formula & system & functional & remark & F-Zn separation at the saddle point (bond formed in the reaction) [Å] & Ti-O separation at the saddle point (bond formed in the reaction) [Å] & Ti-F separation at the saddle point (bond broken in the reaction) [Å] & lower bound on the imaginary frequency of the transition state [cm^-1] \\
\hline
adsorbate-free wurtzite ZnO(10-10) & ligand transfer O* + TiF4 → O-TiF3* + F*, which hands F to a top Zn atom (originally bonded to 3 O), cell area 1.34 nm² & r2SCAN+rVV10 & the saddle may be that of another motion & 1.92 & 1.95 & 3.44 & 40 \\